DFT results

Task: estimate the transition-state theory on rev-vdW-DF2//r2SCAN+rVV10 result for the reaction O-H* + MoO2Cl2 → O-MoO2Cl* + HCl at a full inhibitor layer of acetic acid (bound by AcOH + OH* → C2H3O2* + H2O; 4.5 per nm²), less one molecule per cell, on hydroxylated monoclinic ZrO2(-111), with 4.5 bridging OH per nm² (1.33 nm² cell, gas at 10 Pa) (remark: not checked against measurements; with estimated vibrations).
Answer: log10 of the site-normalized net reaction rate in s⁻¹ at 250 °C, with competing channels neglected 1.1, log10 of the site-normalized net reaction rate in s⁻¹ at 400 °C, with competing channels neglected 1.6 and log10 of the site-normalized net reaction rate in s⁻¹ at 550 °C, with competing channels neglected 1.0

Q: What does transition-state theory on r2SCAN+rVV10 give for the reaction Ru(EtCp)2 → C14H17Ru* + H* (by C-H scission; Ru(EtCp)2 = bis(ethylcyclopentadienyl)ruthenium) at a full inhibitor layer of trichloro(propyl)silane (bound by Si(nPr)Cl3 → SiC3H7Cl2* + Cl*; 2.0 per nm²) on bare Cu(111) (1.48 nm² cell, gas at 10 Pa) (remark: not checked against measurements; an unconfirmed saddle; assumes that the H is carried off; the inhibitors move aside, over an unknown barrier; with estimated vibrations)?
A: The log10 of the site-normalized net reaction rate in s⁻¹ at 150 °C, with competing channels neglected is -6.5, the log10 of the site-normalized net reaction rate in s⁻¹ at 250 °C, with competing channels neglected is -5.4 and the log10 of the site-normalized net reaction rate in s⁻¹ at 350 °C, with competing channels neglected is -4.6.

Task: estimate the transition-state theory on HSE06-D3(BJ)//r2SCAN+rVV10 result for the reaction Si-H* + Hf(NMe2)4 → Si-NMe2* + HfH(NMe2)3 (Hf(NMe2)4 = tetrakis(dimethylamido)hafnium) on 4H-SiC(0001) surface with each outermost Si atom capped by a single H (0.98 nm² cell, gas at 10 Pa) (remark: r2SCAN+rVV10 missed its lab check on sticking probabilities; on the hexagonally stacked one of this polytype's two terraces; with estimated vibrations).
Answer: log10 of the site-normalized net reaction rate in s⁻¹ at 150 °C, with competing channels neglected -19.6, log10 of the site-normalized net reaction rate in s⁻¹ at 250 °C, with competing channels neglected -16.9, log10 of the site-normalized net reaction rate in s⁻¹ at 350 °C, with competing channels neglected -15.0 and log10 of the site-normalized net reaction rate in s⁻¹ at 450 °C, with competing channels neglected -13.6

Q: What does transition-state theory on r2SCAN+rVV10 give for the reaction O-H* + MoO2Cl2 → O-MoO2Cl* + HCl at a full inhibitor layer of (dimethylamino)trimethylsilane (bound by SiMe3(NMe2) + H* → SiC3H9* + C2H7N; 3.9 per nm²) on amorphous Ta2O5 with 4.7 OH/nm² (1.27 nm² cell, gas at 10 Pa) (remark: not checked against measurements; from a constrained structure, not a true saddle; one patch of a glass that a learned potential made; the constraint may raise the top; the slab has a lower form; the true top may be higher; with estimated vibrations)?
A: The log10 of the site-normalized net reaction rate in s⁻¹ at 250 °C, with competing channels neglected is -21.4, the log10 of the site-normalized net reaction rate in s⁻¹ at 400 °C, with competing channels neglected is -17.0 and the log10 of the site-normalized net reaction rate in s⁻¹ at 550 °C, with competing channels neglected is -14.2.

Task: estimate the transition-state theory on rev-vdW-DF2//r2SCAN+rVV10 result for the reaction [C6H4N3]* + Hf(NMe2)4 → NMe2* + [C6H4N3]Hf(NMe2)3 (Hf(NMe2)4 = tetrakis(dimethylamido)hafnium) at a full inhibitor layer of benzotriazole (bound by benzotriazole + NH2* → C6H4N3* + NH3; 3.4 per nm²) on amorphous Si3N4 with 4.3×10¹⁴ cm⁻² NH2 and 4.3×10¹⁴ cm⁻² NH (1.16 nm² cell, gas at 10 Pa) (remark: not checked against measurements; from a constrained structure, not a true saddle; its edge-sharing tetrahedra may be unusually reactive; one patch of a glass that a learned potential made; the final products' energy is unknown; the slab has a lower form; with estimated vibrations).
Answer: log10 of the site-normalized net reaction rate in s⁻¹ at 150 °C, with competing channels neglected -40.1, log10 of the site-normalized net reaction rate in s⁻¹ at 250 °C, with competing channels neglected -33.7 and log10 of the site-normalized net reaction rate in s⁻¹ at 350 °C, with competing channels neglected -29.4

Task: estimate the transition-state theory on r2SCAN+rVV10 result for the reaction O-[C3H9Si]* + AlCl3 → O-AlCl2* + [C3H9Si]Cl at a full inhibitor layer of (dimethylamino)trimethylsilane (bound by SiMe3(NMe2) + H* → SiC3H9* + C2H7N; 0.7 per nm²) on methylated amorphous SiO2 with 2.8 Si-CH3/nm² and 1.4 OH/nm² (model of SiOCH) (1.45 nm² cell, gas at 10 Pa) (remark: not checked against measurements; one patch of a glass that a learned potential made; the slab may have a lower form; with estimated vibrations).
Answer: log10 of the site-normalized net reaction rate in s⁻¹ at 150 °C, with competing channels neglected -3.5, log10 of the site-normalized net reaction rate in s⁻¹ at 250 °C, with competing channels neglected -2.7 and log10 of the site-normalized net reaction rate in s⁻¹ at 350 °C, with competing channels neglected -2.4

Task: estimate the transition-state theory on HSE06-D3(BJ)//r2SCAN+rVV10 result for the reaction O-H* + PH3 → O-PH2* + H2 on amorphous Al2O3 with 7.2 OH/nm² (1.11 nm² cell, gas at 10 Pa) (remark: r2SCAN+rVV10 missed its lab check on sticking probabilities; includes a surface proton's move; one patch of a glass that a learned potential made; other bonds change too; the slab has a lower form).
Answer: log10 of the site-normalized net reaction rate in s⁻¹ at 150 °C, with competing channels neglected -21.4, log10 of the site-normalized net reaction rate in s⁻¹ at 250 °C, with competing channels neglected -17.2, log10 of the site-normalized net reaction rate in s⁻¹ at 350 °C, with competing channels neglected -14.3 and log10 of the site-normalized net reaction rate in s⁻¹ at 450 °C, with competing channels neglected -12.2

Task: estimate the transition-state theory on ωB97M-V//r2SCAN+rVV10 result for the reaction O-H* + Hf(NMe2)4 → O-Hf(NMe2)3* + HNMe2 (Hf(NMe2)4 = tetrakis(dimethylamido)hafnium) at a full inhibitor layer of 2,2,6,6-tetramethyl-3,5-heptanedione (enol) (bound by Hthd + OH* → C11H19O2* + H2O; 1.7 per nm²) on amorphous HfO2 with 6.7 OH per nm² (1.19 nm² cell, gas at 10 Pa) (remark: not checked against measurements; a surface atom is drawn up, over an unknown barrier; an unconfirmed saddle; one patch of a glass that a learned potential made; with estimated vibrations).
Answer: log10 of the site-normalized net reaction rate in s⁻¹ at 150 °C, with competing channels neglected -18.5, log10 of the site-normalized net reaction rate in s⁻¹ at 250 °C, with competing channels neglected -16.0 and log10 of the site-normalized net reaction rate in s⁻¹ at 350 °C, with competing channels neglected -14.3